crystal, space group, functional, result
Mo2FeB2, Immm, r²SCAN, g(EF) 0.39 per eV per atom
C7H3N2NaO6, P3121, r2SCAN+rVV10 shifted to the HSE06 gap, long-wavelength limit of the optical refractive index n∞ 1.78; electronic dielectric constant 3.15; refractive index at a wavelength of 589 nm 1.83; optical birefringence (λ → ∞) 0.061; birefringence Δn at 589 nm 0.074; Abbe value 19
Ti2Nb2VB6, Cmmm, r²SCAN, absorption cross section per unit volume of a small sphere in water from 400 to 700 nm 13 μm²/μm³; absorption cross section per unit volume of a small sphere in water from 700 to 1350 nm 4.2 μm²/μm³
Ag2VO2(AsO4), P-1, r2SCAN+SOC, valence-band spin-splitting energy 0.00 meV; VB spin-splitting coefficient α 0.00 eV Å; conduction-band spin splitting 0.00 meV; conduction-band spin-splitting constant α 0.00 eV Å